According to PET-OMat-S+D3(BJ) (machine-learned potential), Zr₂Sn₃Se₁₀ [C2/m] (remark: without LO-TO splitting) has a maximum zone-center phonon frequency (no LO-TO splitting) of 248 cm-1.
According to MACE-MPA-0 (machine-learned potential), CrPd₄ [I4/m] (remark: not the ground state; without LO-TO splitting) has a maximum zone-center phonon frequency (no LO-TO splitting) of 185 cm-1.
At the PBEsol level, Cr₂RhN [R3m] (remark: without LO-TO splitting) shows a maximum zone-center phonon frequency (no LO-TO splitting) of 640 cm-1.
According to MACE-MPA-0 (machine-learned potential), ScMo₅ [C2/m] (remark: without LO-TO splitting) has a maximum zone-center phonon frequency (no LO-TO splitting) of 268 cm-1.